Computed values

Task: estimate the r2SCAN+rVV10 result for O3 W1 in #161.
Answer: calculated band gap 2.82 eV
In the lab, O3 W1 (P21/c) shows a band gap of 2.7 eV (n-type).

Q: What does r2SCANh give for CaAl2Ge2 in P-3m1?
A: The calculated band gap is 0.14 eV.